Crystal & Symmetry & System & Theory & Result \\
\hline
NbBaSbO$_6$ & P$\bar{3}$1c, #163 & Eu substituting for Ba (EuBa) & r2SCAN with HSE06 band edges & luminescence band width at 300 K for capture of a hole by the defect with charge 0 0.42 eV \\
KSn2Br6 & C2/m & - & r2SCAN+rVV10 & N(E$_F$) including spin-orbit coupling 0.13 per eV per atom \\
TbRh2Si2(101) surface & I4/mmm & top layer half a plane of Tb, then Rh & r2SCAN meta-GGA & directionally averaged tensile surface stress 0.4 N/m \\
ferroelectric orthorhombic HfO$_2$ & - & Ar in an interstitial position ($\mathrm{Ar_{i}}$) & r2SCAN with HSE06 band edges & ZPL energy for electron capture by the +2 charge state 4.62 eV; d$_{FC}$ (electron capture, initial charge state +2) 3.81 eV \\